- Ni5Al3 (space group Cmmm), +1% biaxial strain in the (100) plane: PET-OMat-S (machine-learned potential) total energy per atom referenced to zero strain 1.083 meV atom⁻¹, average in-plane stress (tensile positive) 1.450 GPa
- Cu3VS3Se (space group R3m), +1.5% uniaxial strain along [11-20]: vdW-DF3-opt2 total energy per atom referenced to zero strain 0.557 meV atom⁻¹, uniaxial tensile stress (negative in compression) 0.889 GPa
- Ag2O3 (space group Fdd2), -1% biaxial strain in the (100) plane: MACE-MPA-0 (machine-learned potential) total energy per atom referenced to zero strain 0.845 meV atom⁻¹, average in-plane stress (tensile positive) -1.020 GPa
- Cd$_2$GaLiS$_4$ (space group I-42m), +3% equibiaxial strain in (001): PBEsol total energy per atom referenced to zero strain 5.268 meV atom⁻¹, average in-plane stress (tensile positive) 1.243 GPa
- GeSi$_2$ (space group P3m1), uniaxial strain ∥ [0001]: +2.4%: r2SCAN total energy per atom referenced to zero strain 6.605 meV atom⁻¹, uniaxial tensile stress (negative in compression) 4.256 GPa
- NbO$_4$Sb (space group Cmc2$_1$), -1.6% equibiaxial strain in (001): SG4 total energy per atom referenced to zero strain 5.184 meV atom⁻¹, average in-plane stress (tensile positive) -3.629 GPa
- ordered BiSeI$_{0.5}$Br$_{0.5}$ (space group Pm), uniaxial strain ∥ [001]: +2.4%, transverse dimensions constant: MACE-MPA-0+D3(BJ) (machine-learned potential) total energy per atom referenced to zero strain 2.645 meV atom⁻¹, uniaxial tensile stress (negative in compression) 1.030 GPa
- Au$_3$KNa$_2$PSb (space group R3m), -0.8% equibiaxial strain in (0001): r²SCAN+rVV10 total energy per atom referenced to zero strain 0.620 meV atom⁻¹, average in-plane stress (tensile positive) -0.523 GPa
- YPb2SbO6 (space group C2/m), +1.5% shear strain between [001] and [010]: MACE-MPA-0 (machine-learned potential) total energy per atom referenced to zero strain 0.606 meV atom⁻¹, shear stress component 0.873 GPa
- GaAl3N4 (space group R-3m), -3% biaxial strain in the (0001) plane: TM total energy per atom referenced to zero strain 35.93 meV atom⁻¹, average in-plane stress (tensile positive) -23.59 GPa
- Cu$_2$O$_3$Si (space group Cmc2$_1$), ε$_{biax}$ = +1.6% in the (100) plane, all other strains zero: rVV10 total energy per atom referenced to zero strain 6.978 meV atom⁻¹, average in-plane stress (tensile positive) 5.178 GPa
- B20 CoSi, uniaxial strain ∥ [111]: +3%: PBEsol total energy per atom referenced to zero strain 9.121 meV atom⁻¹, uniaxial tensile stress (negative in compression) 9.029 GPa
- alpha-SSn (space group Pnma), uniaxial strain ∥ [010]: -1.5%: LDA (remark: doubtful: it relaxed to a cell whose proportions differ from the given one's by over 8%) total energy per atom referenced to zero strain 1.166 meV atom⁻¹, uniaxial tensile stress (negative in compression) -1.031 GPa
- wolframite-type ScTaO4 (space group P2/c), +0.75% biaxial strain in the (010) plane: PBEsol total energy per atom referenced to zero strain 1.295 meV atom⁻¹, average in-plane stress (tensile positive) 2.390 GPa
- B19 IrW, -0.75% equibiaxial strain in (010): SevenNet-0 (machine-learned potential) total energy per atom referenced to zero strain 2.271 meV atom⁻¹, average in-plane stress (tensile positive) -3.052 GPa
- Mo (space group Im-3m), uniaxial strain ∥ [001]: -3%: EAM (force field) total energy per atom referenced to zero strain 16.32 meV atom⁻¹, uniaxial tensile stress (negative in compression) -10.91 GPa